Q: What does SevenNet-0 (machine-learned potential) give for NaLiZn3Te4 [P-43m, no. 215]?
A: The energy relative to the composition-weighted average of Na2Zn3Te4 and Li2Zn3Te4 in their P-43m forms is 20.89 meV atom⁻¹.